* W2MoS8O [Cmmm]: PET-OMAD-S (machine-learned potential) (remark: doubtful: the cell and its end members may not have kept one structure) alloy formation enthalpy from the Cmmm parent compounds W2MoO9 and W2MoS9 175.4 meV/atom